r2SCAN+DMFT at 600 K with a fixed double counting gives CrTi4N5 in I4/mmm, no. 139 (double counting: fixed, bands: r2scan, kelvin: 600) a relative resistivity variation (assumed scattering rate 1/τ → 0.1/τ) of 51 %.
r2SCAN+DMFT at 600 K with a fixed double counting gives Y2FeCo2 in Immm, no. 71 a relative resistivity variation (assumed scattering rate 1/τ → 0.1/τ) of 24 %, a DMFT-calculated S²/ρ in the PM phase at 600 K of 0.2 μW/(cm K²) and an electronic contribution to the thermal conductivity at 600 K (DMFT) of 12.96 W m⁻¹ K⁻¹.
r2SCAN+DMFT at 600 K with a fixed double counting gives MnCo7 in Fm-3m, no. 225 a relative resistivity variation (assumed scattering rate 1/τ → 0.1/τ) of 40 %, a DMFT-calculated S²/ρ in the PM phase at 600 K of 3.6 μW/(cm K²) and a paramagnetic DMFT electronic thermal conductivity at 600 K of 44.7 W m⁻¹ K⁻¹.
r2SCAN+DMFT at 600 K with a fixed double counting gives NbFe3Ni12 in Im-3m, no. 229 (double counting: fixed, bands: r2scan, kelvin: 600) a relative resistivity variation (assumed scattering rate 1/τ → 0.1/τ) of 18 % and a paramagnetic DMFT electronic thermal conductivity at 600 K of 13.5 W m⁻¹ K⁻¹.
r2SCAN+DMFT at 600 K with J = 0.6 eV and a fixed double counting gives Mn2As in P4/nmm, no. 129 (j: 0.6, double counting: fixed, bands: r2scan, kelvin: 600) a relative resistivity variation (assumed scattering rate 1/τ → 0.1/τ) of 1 %, a DMFT-calculated S²/ρ in the PM phase at 600 K of 0.1 μW/(cm K²) and a paramagnetic DMFT electronic thermal conductivity at 600 K of 6.6 W m⁻¹ K⁻¹.
r2SCAN+DMFT at 600 K with a fixed double counting gives Fe8In2Si in C2/m, no. 12 a relative resistivity variation (assumed scattering rate 1/τ → 0.1/τ) of 3 % and a paramagnetic DMFT electronic thermal conductivity at 600 K of 9.9 W m⁻¹ K⁻¹.
r2SCAN+DMFT at 600 K with a fixed double counting predicts that Fe3Co4Si in I4/mmm, no. 139 has a relative resistivity variation (assumed scattering rate 1/τ → 0.1/τ) of 7 %, a DMFT-calculated S²/ρ in the PM phase at 600 K of 2.9 μW/(cm K²) and a paramagnetic DMFT electronic thermal conductivity at 600 K of 10.9 W m⁻¹ K⁻¹.
r2SCAN+DMFT at 600 K with a fixed double counting gives Hf2Mn3Si in P63/mmc a relative resistivity variation (assumed scattering rate 1/τ → 0.1/τ) of 41 % and a paramagnetic DMFT electronic thermal conductivity at 600 K of 15.7 W m⁻¹ K⁻¹.
r2SCAN+DMFT at 600 K with a fixed double counting predicts that Fe5Pd in Cmmm, no. 65 has a relative resistivity variation (assumed scattering rate 1/τ → 0.1/τ) of 7 %, a DMFT-calculated S²/ρ in the PM phase at 600 K of 0.0 μW/(cm K²) and a paramagnetic DMFT electronic thermal conductivity at 600 K of 17.0 W m⁻¹ K⁻¹.
r2SCAN+DMFT at 600 K with a fixed double counting predicts that Fe2Co3Al in P-3m1 (double counting: fixed, bands: r2scan, kelvin: 600) has a relative resistivity variation (assumed scattering rate 1/τ → 0.1/τ) of 5 %, a DMFT-calculated S²/ρ in the PM phase at 600 K of 1.6 μW/(cm K²) and a paramagnetic DMFT electronic thermal conductivity at 600 K of 9.2 W m⁻¹ K⁻¹.
r2SCAN+DMFT at 600 K with a fixed double counting gives Fe13Pt3 in Amm2, no. 38 a relative resistivity variation (assumed scattering rate 1/τ → 0.1/τ) of 9 %, a DMFT-calculated S²/ρ in the PM phase at 600 K of 0.0 μW/(cm K²) and a paramagnetic DMFT electronic thermal conductivity at 600 K of 18.2 W m⁻¹ K⁻¹.
r2SCAN+DMFT at 600 K with a fixed double counting gives TaMn2 Laves phase a relative resistivity variation (assumed scattering rate 1/τ → 0.1/τ) of 34 % and a paramagnetic DMFT electronic thermal conductivity at 600 K of 16.3 W m⁻¹ K⁻¹.
r2SCAN+DMFT at 600 K with a fixed double counting predicts that GdYCo4B4 in P4/mmm, no. 123 has a relative resistivity variation (assumed scattering rate 1/τ → 0.1/τ) of 88 %.
r2SCAN+DMFT at 600 K with J = 0.1 eV and a fixed double counting gives ScFeCo2 in Fm-3m, no. 225 (j: 0.1, double counting: fixed, bands: r2scan, kelvin: 600) a relative resistivity variation (assumed scattering rate 1/τ → 0.1/τ) of 39 % and a paramagnetic DMFT electronic thermal conductivity at 600 K of 14.3 W m⁻¹ K⁻¹.
r2SCAN+DMFT at 600 K with J = 0.3 eV and a fixed double counting gives Fe4Ni5 in I4/mmm, no. 139 (j: 0.3, double counting: fixed, bands: r2scan, kelvin: 600) a relative resistivity variation (assumed scattering rate 1/τ → 0.1/τ) of 46 %.
PBEsol+DMFT at 600 K predicts that Ba4Cu3Mn2O4S4 in Ibam, no. 72 has a relative resistivity variation (assumed scattering rate 1/τ → 0.1/τ) of 84 %.
r2SCAN+DMFT at 600 K with a fixed double counting gives Fe3Al8 in C2/c, no. 15 a relative resistivity variation (assumed scattering rate 1/τ → 0.1/τ) of 86 %.
r2SCAN+DMFT at 600 K with a fixed double counting predicts that Fe5Ga2Si in I4/mmm, no. 139 has a relative resistivity variation (assumed scattering rate 1/τ → 0.1/τ) of 8 % and a paramagnetic DMFT electronic thermal conductivity at 600 K of 12.4 W m⁻¹ K⁻¹.
r2SCAN+DMFT at 600 K with J = 0.2 eV and a fixed double counting gives MnCo4Ga5 in P4/mmm, no. 123 (j: 0.2, double counting: fixed, bands: r2scan, kelvin: 600) a relative resistivity variation (assumed scattering rate 1/τ → 0.1/τ) of 70 %.
r2SCAN+DMFT at 600 K with a fixed double counting gives Fe4Co3 in R-3m a relative resistivity variation (assumed scattering rate 1/τ → 0.1/τ) of 13 %, a DMFT-calculated S²/ρ in the PM phase at 600 K of 0.0 μW/(cm K²) and a paramagnetic DMFT electronic thermal conductivity at 600 K of 23.4 W m⁻¹ K⁻¹.
r2SCAN+DMFT at 600 K with a fixed double counting gives Heusler Co2NbAl in Fm-3m, no. 225 a relative resistivity variation (assumed scattering rate 1/τ → 0.1/τ) of 30 % and a paramagnetic DMFT electronic thermal conductivity at 600 K of 10.2 W m⁻¹ K⁻¹.
PBEsol+DMFT at 600 K predicts that Ba4Ag3Mn2O4Se4 in Ibam has a relative resistivity variation (assumed scattering rate 1/τ → 0.1/τ) of 78 %.
r2SCAN+DMFT at 600 K predicts that RuSb2O6 in P4_2/mnm, no. 136 has a relative resistivity variation (assumed scattering rate 1/τ → 0.1/τ) of 89 %.
r2SCAN+DMFT at 600 K with a fixed double counting predicts that Mn3Co3Ga2 in P-4m2, no. 115 (double counting: fixed, bands: r2scan, kelvin: 600) has a relative resistivity variation (assumed scattering rate 1/τ → 0.1/τ) of 1 %, a DMFT-calculated S²/ρ in the PM phase at 600 K of 1.3 μW/(cm K²) and a paramagnetic DMFT electronic thermal conductivity at 600 K of 6.5 W m⁻¹ K⁻¹.